Computed values

[PBE0] gamma-CuI: calculated least direct gap = 3.27 eV, density = 5.60 g/cm³; vs experimental value: band gap 2.95 eV (sphalerite, 298 K, direct), density 5.667 g/cm³ (zincblende)
[r2SCAN+D4] monoclinic PtTe₅ [#12]: formation energy = -0.15 eV per atom
[vdW-DF3-opt2] rhombohedral ZrNI [#166]: exfoliation energy = 17.7 meV/Å²
[r2SCAN] cubic TiP [#225], ISPIN = 1: density = 4.23 g/cm³, cohesive energy = 5.25 eV/atom, states at Fermi level = 0.635 per eV per atom; vs experimental value: TiP (P63/mmc): density 4.269 g/cm³ (X-ray)
[r2SCAN] trigonal KNaBa₂V₂O₈ [#164]: formation energy = -2.83 eV per atom
[PBEsol] Ca on 2-plane AlP on GaP(110): log10 of the density of mid-gap states = 13.33 per eV and cm², work of separation = 2.46 J/m²
[r2SCAN] orthorhombic NaBa₂VO₅ [#62]: formation energy = -2.78 eV per atom
[r2SCAN+rVV10] rhombohedral ScAs₂Te₂ [#166]: magnetic moment = 0.00 μB per atom